Simulation summary

1. freestanding 2H-phase WSe2 monolayer with one Se atom replaced by W under 2% in-plane biaxial tension: rev-vdW-DF2 (remark: not checked against measurements) formation energy when neutral (from bcc W and solid Se) 5.97 eV, formation energy in charge state 0 with the chemical potentials at the W-rich limit 5.25 eV, formation energy in charge state 0 with the chemical potentials at the Se-rich limit 7.42 eV
2. rhombohedral aluminium trifluoride, antimony-for-aluminum substitution (Sb_{Al}): r²SCAN unpaired-electron count n_unp at a net charge of +2 0.0, unpaired-electron count n_unp at a net charge of +1 1, unpaired-electron count n_unp at a net charge of 0 0.0, unpaired-electron count n_unp at a net charge of -2 0.0, Sb site-projected magnetic moment inside the PAW augmentation sphere, defect charge +1 0.37 μ_B
3. the reaction N2H4* → NH2NH* + H* on Ru(0001) precovered with 1.3 (EtCp) per nm², 1.59 nm² cell: RPBE//rev-vdW-DF2 (remark: not checked against measurements) Δ_rE for separately adsorbed species -0.43 eV
4. gaseous (diisopropylamino)silane (SiH3(NiPr2)), C atom (bonded to 3 H and C; one of 4 alike), isolated-molecule calculation: r²SCAN+rVV10 interatomic distance between bonded C and H atoms 1.09 Å, interatomic distance between bonded C atoms 1.53 Å
5. Ce-substituted HfO2 with the tetragonal P42/nmc structure and an Ce cation fraction of 6.25%, epitaxially strained to the (111) plane of the polar phase at +1% biaxial strain, in its own lowest-energy orientation, single Hf30Ce2O64 SQS: r²SCAN+rVV10 (remark: the tetragonal cell is distorted, and is tetragonal only on average; the atoms moved further after the cell was relaxed, which leaves some stress) mean Z* of Ce 5.42 e, mean Z* of Hf 5.25 e, mean Z* of O -2.63 e
6. monoclinic ZrO2 (space group P21/c), Si on Zr's site next to interstitial O, charge 0, at a 3-fold site of O, C1 symmetry, local vibrational mode: the highest of 2, mainly a stretch of O-O: PBEsol at r²SCAN's lattice (remark: its lab check passed, but had no case like this; the structure may be metastable in r2SCAN) wave number within the harmonic approximation 943 cm⁻¹
7. amorphous Ga-Zn oxide (Ga:Zn = 2:1), Ga atom (neighbours O at 1.82, 1.84 and 1.86 Å; nearest metal Ga at 2.91 Å; 1.68 Å from the defect) with the most spin in its sphere at an O vacancy (charge +1; the missing O was bonded to 2 Ga and 1 Zn; nearest metals Ga at 1.7 Å, Ga at 1.8 Å, Zn at 2.2 Å, Zn at 3.0 Å and Ga at 3.0 Å): LAK on r²SCAN geometries (remark: not checked against measurements; a learned potential made the glass; the isotropic part lacks core polarization; this form is never the stable one in HSE06) isotropic component of the ⁶⁹Ga hyperfine coupling tensor 1501 MHz, ⁶⁹Ga hyperfine tensor principal component with the smallest absolute value 1433 MHz, principal value of A(⁶⁹Ga) with the second-largest magnitude 1435 MHz, ⁶⁹Ga hyperfine tensor eigenvalue of greatest magnitude 1636 MHz
8. PtAl (space group P213), free-standing 2.93 nm thick (100) film, 24 atomic planes, Al/Pt-terminated top and bottom, each cut 0.92 Å above the next Al/Pt plane, 300 K, J ∥ higher-σ in-plane <100> axis: RPBE on rescaled r²SCAN geometries (remark: not checked against measurements) ballistic Landauer conductance per width 7.08 G₀/nm, area-normalized ballistic conductance 0.185 ×10¹⁵ S/m², ballistic G/A as a fraction of the bulk value 0.798, electrical conductivity normalized to the bulk value for the same constant relaxation time 0.768
9. W (wolfram) (space group Im-3m), cobalt diffusion via vacancies, substituting for W, as a complex with a vacant W site: PBEsol on r²SCAN geometries (remark: not checked against measurements) migration barrier in all three dimensions 1.64 eV, peak energy of the highest impurity–vacancy exchange step, measured from the most strongly bound impurity–vacancy pair 0.64 eV, solute–vacancy binding enthalpy at 0 K (positive when the pair is bound) 0.21 eV
10. single cobalt adatom on Ta(110) whose surface layer is a quarter In: r²SCAN+rVV10 (remark: functionals disagree on its spin; the added element's arrangement is assumed) shortest distance to an Ta atom at the most stable adsorption site 2.44 Å, adatom z coordinate at its ground-state site, with the clean surface's topmost atom at z = 0 1.22 Å, net atomic charge from Bader analysis at the most stable site -0.55 e, absolute Hirshfeld spin moment of the adatom at its most stable site 1.65 μ_B
11. the gas-phase reaction ZnEt2 + HF → ZnEtF + C2H6: r²SCAN-D4//PBE0-D3(BJ) (remark: not checked against measurements; the barrier from the reactants' complex may be much higher) enthalpy of activation at 298 K (one step, relative to separated reactants) 13.1 kJ mol⁻¹
12. 3 Ir atoms clustered on an α-cristobalite SiO2(101) surface having 4.9 single surface hydroxyls (one OH per Si) per nm², most stable 3D or vertical isomer: r²SCAN+rVV10 r_min(Ir-Ir) within the cluster 2.35 Å, closest contact with a surface O atom 2.18 Å, cluster net charge from Bader analysis 0.02 e, net Hirshfeld spin moment of the cluster 3.0 μ_B, metal–support adhesion energy of the whole cluster, with the free cluster held in its adsorbed shape (positive if bound) 2.34 eV